DFT results

At the r2SCAN meta-GGA level, the (001) facet of InRhO3 (No. 62) (film thickness 10.5 Å) shows a calculated energy gap of 0.9 eV.